Task: estimate the HSE06 result for the (110) face of BaLa<sub>8</sub>Ir<sub>4</sub> in C2/m (12.3 Å thin film).
Answer: calculated band gap 0.00 eV